crystal  symmetry  theory  result
Sb2Te3  Fdd2  r2SCAN+rVV10  bare plasma frequency ωpl 0.40 eV; Fermi velocity vF (rms) 3.08 ×10⁵ m/s; minimum plasma energy ħω_p 0.14 eV; plasma frequency along the direction where it is highest 0.53 eV; ρ × λ (best axis) 637 ×10⁻¹⁶ Ω m²
cubic VPbO3  No. 221  r2SCAN+U  bare plasma frequency ωpl 3.19 eV; Fermi velocity vF (rms) 3.93 ×10⁵ m/s; λ × ρ0 19.2 ×10⁻¹⁶ Ω m²; charge-current spin polarization Pj 100 %
Y2Ru2Sn  C2/c  r2SCAN  bare plasma frequency ωpl 2.06 eV; Fermi velocity vF (rms) 3.66 ×10⁵ m/s; λ × ρ0 45.1 ×10⁻¹⁶ Ω m²; minimum plasma energy ħω_p 1.72 eV; plasma frequency along the direction where it is highest 2.20 eV; ρ × λ (best axis) 37.6 ×10⁻¹⁶ Ω m²
Pt5B2  C2/c  r2SCAN  bare plasma frequency ωpl 3.57 eV; Fermi velocity vF (rms) 4.52 ×10⁵ m/s; λ × ρ0 18.5 ×10⁻¹⁶ Ω m²; minimum plasma energy ħω_p 3.18 eV; plasma frequency along the direction where it is highest 3.79 eV; ρ × λ (best axis) 16.3 ×10⁻¹⁶ Ω m²
LaScFe2Ge2C  Cm  r2SCAN  bare plasma frequency ωpl 1.04 eV; Fermi velocity vF (rms) 1.82 ×10⁵ m/s; λ × ρ0 90.2 ×10⁻¹⁶ Ω m²; minimum plasma energy ħω_p 0.99 eV; plasma frequency along the direction where it is highest 1.08 eV; ρ × λ (best axis) 86.1 ×10⁻¹⁶ Ω m²
TiVSi  Pnma  r2SCAN  bare plasma frequency ωpl 3.35 eV; Fermi velocity vF (rms) 3.18 ×10⁵ m/s; λ × ρ0 14.8 ×10⁻¹⁶ Ω m²; minimum plasma energy ħω_p 2.60 eV; plasma frequency along the direction where it is highest 4.15 eV; ρ × λ (best axis) 9.62 ×10⁻¹⁶ Ω m²
Mn4MoTi3  No. 123  r2SCAN  bare plasma frequency ωpl 3.97 eV; Fermi velocity vF (rms) 4.09 ×10⁵ m/s; λ × ρ0 13.7 ×10⁻¹⁶ Ω m²; minimum plasma energy ħω_p 2.32 eV; plasma frequency along the direction where it is highest 4.58 eV; ρ × λ (best axis) 10.1 ×10⁻¹⁶ Ω m²
Pt3Co  No. 47  r2SCAN  bare plasma frequency ωpl 6.12 eV; Fermi velocity vF (rms) 4.91 ×10⁵ m/s; λ × ρ0 7.45 ×10⁻¹⁶ Ω m²; minimum plasma energy ħω_p 5.00 eV; plasma frequency along the direction where it is highest 7.22 eV; ρ × λ (best axis) 5.52 ×10⁻¹⁶ Ω m²